{"compound": "the reaction CH3CH* → CH3* + CH* on Ni-terminated δ-Ni2Si(100) (axes b < a < c)", "method": "harmonic transition-state theory on RPBE//rev-vdW-DF2", "200 °C forward rate constant, log10(k/s⁻¹)": -0.3, "300 °C forward rate constant, log10(k/s⁻¹)": 2.1, "400 °C forward rate constant, log10(k/s⁻¹)": 3.7, "log10 of the reverse reaction rate per site in s⁻¹ at unit coverages and 300 °C": 6.1}
{"compound": "the reaction Mo(NH2)I2* → Mo(NH)I2* + H* on Mo/N-terminated β-Mo2N(001)", "method": "harmonic transition-state theory on r²SCAN+rVV10//rev-vdW-DF2", "remark": "the same calculation in rev-vdW-DF2 missed its lab check on barriers; the program warned about an electronic state", "200 °C forward rate constant, log10(k/s⁻¹)": -0.1, "300 °C forward rate constant, log10(k/s⁻¹)": 2.4, "400 °C forward rate constant, log10(k/s⁻¹)": 4.1, "log10 of the reverse reaction rate per site in s⁻¹ at unit coverages and 300 °C": 0.8}
{"compound": "elementary step HI* + O* → OH* + I* on RhAl(110) with mixed Al/Rh termination", "method": "harmonic transition-state theory on r²SCAN+rVV10//rev-vdW-DF2", "remark": "the same calculation in rev-vdW-DF2 missed its lab check on barriers", "log10 of the forward rate constant in s⁻¹ at 200 °C, per site at unit coverages": 13.0, "log10 of the forward rate constant in s⁻¹ at 300 °C, per site at unit coverages": 13.0, "log10 of the forward rate constant in s⁻¹ at 400 °C, per site at unit coverages": 13.0, "log10 of the reverse reaction rate per site in s⁻¹ at unit coverages and 300 °C": 0.3}
{"compound": "surface reaction SiCl2(a) → SiCl(a) + Cl(a) on the Si termination of CoSi2(111) in the presence of 16.1 preadsorbed Si atoms per nm²", "system": "1.12 nm² cell", "method": "harmonic transition-state theory on r²SCAN+rVV10//rev-vdW-DF2", "remark": "the same calculation in rev-vdW-DF2 missed its lab check on clean surfaces' barriers", "200 °C forward rate constant, log10(k/s⁻¹)": 6.9, "300 °C forward rate constant, log10(k/s⁻¹)": 7.9, "400 °C forward rate constant, log10(k/s⁻¹)": 8.6, "log10 of the reverse reaction rate per site in s⁻¹ at unit coverages and 300 °C": 4.6, "base-10 logarithm of the reactive sticking coefficient at 300 °C": 0.0}
{"compound": "BH(a) → B(a) + H(a) dissociation step on the Mo(111) facet", "method": "harmonic transition-state theory on optB88-vdW//rev-vdW-DF2", "remark": "the same calculation in rev-vdW-DF2 missed its lab check on barriers", "200 °C forward rate constant, log10(k/s⁻¹)": 7.4, "300 °C forward rate constant, log10(k/s⁻¹)": 8.2, "400 °C forward rate constant, log10(k/s⁻¹)": 8.8, "log10 of the reverse reaction rate per site in s⁻¹ at unit coverages and 300 °C": 8.5}
{"compound": "reaction Ir(CH2CHCHCH2)(Cp)* → Ir(CH2CHCCH2)(Cp)* + H* on Ir(111)", "method": "harmonic transition-state theory on rev-vdW-DF2", "remark": "this method missed its lab check on barriers", "200 °C forward rate constant, log10(k/s⁻¹)": 12.0, "300 °C forward rate constant, log10(k/s⁻¹)": 12.3, "400 °C forward rate constant, log10(k/s⁻¹)": 12.5, "log10 of the reverse reaction rate per site in s⁻¹ at unit coverages and 300 °C": -16.4, "base-10 logarithm of the reactive sticking coefficient at 300 °C": 0.0}
{"compound": "CH2OH(a) → CH2(a) + OH(a) at the Si-terminated Mo3Si(110) surface", "method": "harmonic transition-state theory on optB88-vdW//rev-vdW-DF2", "remark": "the same calculation in rev-vdW-DF2 missed its lab check on barriers", "200 °C forward rate constant, log10(k/s⁻¹)": 8.7, "300 °C forward rate constant, log10(k/s⁻¹)": 9.5, "400 °C forward rate constant, log10(k/s⁻¹)": 10.1, "log10 of the reverse reaction rate per site in s⁻¹ at unit coverages and 300 °C": 0.9}
{"compound": "the reaction TiF4* + SiH3* → TiF3* + SiH3F* on Si-terminated C54-TiSi2(111)", "method": "harmonic transition-state theory on r²SCAN+rVV10//rev-vdW-DF2", "remark": "the same calculation in rev-vdW-DF2 missed its lab check on barriers; only an estimate, as no saddle converged", "log10 of the forward rate constant in s⁻¹ at 200 °C, per site at unit coverages": 7.2, "log10 of the forward rate constant in s⁻¹ at 300 °C, per site at unit coverages": 8.0, "log10 of the forward rate constant in s⁻¹ at 400 °C, per site at unit coverages": 8.7, "log10 of the reverse reaction rate per site in s⁻¹ at unit coverages and 300 °C": 5.9}
{"compound": "elementary step SiH3CH3* → CH3* + SiH3* on Si-terminated PtSi(011) (b < a < c setting)", "method": "harmonic transition-state theory on r²SCAN+rVV10//rev-vdW-DF2", "remark": "the same calculation in rev-vdW-DF2 missed its lab check on barriers", "200 °C forward rate constant, log10(k/s⁻¹)": -0.5, "300 °C forward rate constant, log10(k/s⁻¹)": 1.6, "400 °C forward rate constant, log10(k/s⁻¹)": 3.0, "log10 of the reverse reaction rate per site in s⁻¹ at unit coverages and 300 °C": -12.6, "base-10 logarithm of the reactive sticking coefficient at 300 °C": -10.6}
{"compound": "CHCHC* → CHCC* + H* on the Al-terminated Al3Ta(110) surface", "method": "harmonic transition-state theory on RPBE//rev-vdW-DF2", "200 °C forward rate constant, log10(k/s⁻¹)": -4.3, "300 °C forward rate constant, log10(k/s⁻¹)": -1.2, "400 °C forward rate constant, log10(k/s⁻¹)": 0.9, "log10 of the reverse reaction rate per site in s⁻¹ at unit coverages and 300 °C": 0.7}
{"compound": "the reaction Ru(C2H5)Cp(CO)* → Ru(C2H5)(Cp)* + CO* on Ru(0001)", "method": "harmonic transition-state theory on RPBE//rev-vdW-DF2", "200 °C forward rate constant, log10(k/s⁻¹)": 13.0, "300 °C forward rate constant, log10(k/s⁻¹)": 13.1, "400 °C forward rate constant, log10(k/s⁻¹)": 13.1, "log10 of the reverse reaction rate per site in s⁻¹ at unit coverages and 300 °C": 7.9}
{"compound": "CH3C(O)2CHC(CH3)O(ad) → acac(ad) + O(ad) on copper (111)", "system": "acac: acetylacetonate", "method": "harmonic transition-state theory on rev-vdW-DF2", "remark": "this method missed its lab check on barriers", "200 °C forward rate constant, log10(k/s⁻¹)": 10.8, "300 °C forward rate constant, log10(k/s⁻¹)": 11.3, "400 °C forward rate constant, log10(k/s⁻¹)": 11.6, "log10 of the reverse reaction rate per site in s⁻¹ at unit coverages and 300 °C": 6.8}
{"compound": "SiCl2* → SiCl* + Cl* on Rh(111)", "method": "harmonic transition-state theory on optB88-vdW//rev-vdW-DF2", "remark": "the same calculation in rev-vdW-DF2 missed its lab check on barriers", "200 °C forward rate constant, log10(k/s⁻¹)": 11.6, "300 °C forward rate constant, log10(k/s⁻¹)": 11.8, "400 °C forward rate constant, log10(k/s⁻¹)": 11.9, "log10 of the reverse reaction rate per site in s⁻¹ at unit coverages and 300 °C": 7.6, "base-10 logarithm of the reactive sticking coefficient at 300 °C": 0.0}
{"compound": "AlH(N(CH3)3)* → Al(N(CH3)3)* + H* on the Al/Co-terminated CoAl(110) surface", "method": "harmonic transition-state theory on optB88-vdW//rev-vdW-DF2", "remark": "the same calculation in rev-vdW-DF2 missed its lab check on barriers", "200 °C forward rate constant, log10(k/s⁻¹)": 13.0, "300 °C forward rate constant, log10(k/s⁻¹)": 13.1, "400 °C forward rate constant, log10(k/s⁻¹)": 13.1, "log10 of the reverse reaction rate per site in s⁻¹ at unit coverages and 300 °C": 10.9}
{"compound": "the reaction CH3CH(C)CH3* → CH3C(C)CH3* + H* on Al/Ni-terminated NiAl(110)", "method": "harmonic transition-state theory on rev-vdW-DF2", "remark": "this method missed its lab check on barriers", "200 °C forward rate constant, log10(k/s⁻¹)": 6.4, "300 °C forward rate constant, log10(k/s⁻¹)": 7.6, "400 °C forward rate constant, log10(k/s⁻¹)": 8.5, "log10 of the reverse reaction rate per site in s⁻¹ at unit coverages and 300 °C": 6.1}
{"compound": "Al(N(CH3)3)(ads) → Al(ads) + N(CH3)3(ads) on Ni(111)", "method": "harmonic transition-state theory on rev-vdW-DF2", "remark": "this method missed its lab check on barriers", "200 °C forward rate constant, log10(k/s⁻¹)": 3.7, "300 °C forward rate constant, log10(k/s⁻¹)": 5.4, "400 °C forward rate constant, log10(k/s⁻¹)": 6.6, "log10 of the reverse reaction rate per site in s⁻¹ at unit coverages and 300 °C": 8.4}